Computed values

Crystal, Symmetry, System, Theory, Remark, Result, expt.
AlIn2Ga2P5, I-4m2, -, PET-OMAD-S (machine-learned potential), -, average volume per atom 22.2 Å³/atom, -
B1 lead monosulfide, -, "(110)-oriented surface, 14.6-Å-thick slab", r2SCAN, -, theoretical band gap 0.21 eV, "bulk PbS (galena, Fm-3m): band gap 0.4 eV"
In2S2Se, Cc, -, PBE, doubtful, electronic density of states near the Fermi level (within about 0.4 eV) 0.016 states/eV per atom, -
3R-molybdenum(IV) selenide, -, "two-dimensional crystal, 2 layers thick", PBE+D3(BJ), doubtful, E_vac − E_CBM 3.95 eV, -
W2S3Se, P-6m2, -, LDA, -, theoretical largest gap near E_F 0.483 eV; theoretical gap between the highest occupied and lowest unoccupied levels 0.483 eV, -
Sb4Se3Te3, Pm, -, PBE+D3(BJ), -, average volume per atom 29.2 Å³/atom, -
ZrPtSi2, Pmc21, "(010)-oriented surface, 13.9-Å-thick slab", r2SCAN, doubtful: it includes the strain energy of another functional's geometry, γ_surf 2.45 J m⁻², -
TiGeSi, Fdd2, "(110)-oriented surface, 10.6-Å-thick slab", LDA, -, electronic density of states near the Fermi level (within about 0.2 eV) 0.507 states/eV per atom, -
Ir2SbAsS2, P21, -, PET-MAD-S 1.6 (machine-learned potential), -, average volume per atom 17.6 Å³/atom, -
Zr3SnO8, I-42m, -, MACE-MPA-0 (machine-learned potential), -, average volume per atom 11.8 Å³/atom, -
Hf2SSe2Te, P3m1, "I_S, on 1 of 4 sublattice sites", r²SCAN+D3(BJ), -, length of lattice vector a 3.772 Å; c lattice constant 12.88 Å; average distance from the dopant site to its 3 nearest neighbors 2.966 Å; volumetric strain based on volume per atom 3.118 %, -
hexagonal gallium monosulfide, -, "two-dimensional crystal, 2 layers thick", HSE06@PBE, -, theoretical smallest valence-to-conduction band gap at the same k-point 3.102 eV, "bulk GaS (hexagonal, P63/mmc): smallest direct gap 3.05 eV"
FePtNi, P3m1, "Ga substituting for Pt, 25% Ga", r2SCAN, -, electronic density of states near the Fermi level (within about 0.4 eV) 0.734 states/eV per atom; spin polarization P close to the Fermi level -63.92 %; total magnetization of the cell 15.59 μ_B; maximum spin magnetic moment on a single atom 3.068 μ_B, -
PtIn2, Fm-3m, "(111)-oriented surface, 3.7-Å-thick slab", PBE, doubtful, electronic density of states near the Fermi level (within about 0.2 eV) 0.653 states/eV per atom, -
Zn2InAl3O8, P1, "neutral V_Al (site 1 of 3), 28-site supercell, all Δμ = 0 relative to the elemental phases", r2SCAN, doubtful: it includes the strain energy of another functional's geometry, E_form 12.01 eV, -
ScInN2, C2/m, "(010)-oriented surface, 6.4-Å-thick slab", WC, -, ionization potential 4.14 eV, -
ZrTiSi2O8, P-4m2, -, PW91, -, mixing energy relative to TiSiO4 and ZrSiO4 in the F-43m structure 4.295 meV atom⁻¹, -
CdZnW2O8, P2, "neutral V_W (6-fold site), 24 atoms per supercell", PBEsol, -, average outward breathing displacement of the defect's nearest neighbours 0.240 Å; max. displacement of host atoms 0.425 Å, -
Ru2CoPt4Ge2Si2, P3m1, -, optB86b-vdW, -, electronic density of states near the Fermi level (within about 0.4 eV) 0.605 states/eV per atom, -
Si2GeN4, P21/m, "(010)-oriented surface, 7.4-Å-thick slab", HSE06@PBE, -, theoretical band gap 2.34 eV, -
WMoO6, Pmc21, "two-dimensional crystal, 1 ML", r2SCAN, doubtful, E_vac − E_CBM 7.01 eV, -
B2AsSb, R3m, -, PBEsol, -, theoretical band gap 0.59 eV, -
Mg6Al3BS12, Pm, -, PET-MAD-S 1.6 (machine-learned potential), -, isotropic aggregate V_S 3.323 km/s; θ_D from the mean sound velocity 406.1 K, -
C14 ZrMn2, -, "(10-10)-oriented surface, 4.2-Å-thick slab", PBEsol, -, WF 3.56 eV, -
Mo2S3Se, Cm, "two-dimensional crystal, 2 layers thick", PET-OMat-S+D3(BJ) (machine-learned potential), -, cleavage energy 0.54 J m⁻², -
SnSi4C5, P3m1, "Bi_Sn, on 1 of 4 sublattice sites", PBEsol, "doubtful: the moment doesn't fit the electron count, so bands are partly filled on this k-mesh", total magnetization of the cell 0.871 μ_B; maximum spin magnetic moment on a single atom 0.191 μ_B, -
Ga6AlAs7, Cm, "neutral V_Ga (site 2 of 6), 42-site supercell, all Δμ = 0 relative to the elemental phases", PBEsol, -, E_form 3.15 eV, -
Ga3AlN2P2, P3m1, "Mg substituting for Al, 1 in 4", PBEsol, -, length of lattice vector a 3.479 Å; c lattice constant 11.61 Å; average distance from the dopant site to its 4 nearest neighbors 2.167 Å; volumetric strain based on volume per atom 0.229 %, -
R-diniobium pentoxide, -, "(100)-oriented surface, 6.5-Å-thick slab", PBE, -, γ_surf 0.65 J m⁻², -
Mg3SbAsP4, P-43m, -, PET-MAD-S 1.6 (machine-learned potential), -, heat of formation -0.18 eV per atom, -
ScAlN2, P3m1, "(11-20) surface, 6.7 Å film", PET-OMat-S (machine-learned potential), -, γ_surf 1.40 J m⁻², -
GdY2N3, P-3m1, "(11-20) surface, 5.2 Å film", PBEsol, -, avg. NN distance r_NN 2.355 Å; slab thickness between the outermost nuclei 3.337 Å; shortest interatomic contact 2.332 Å, -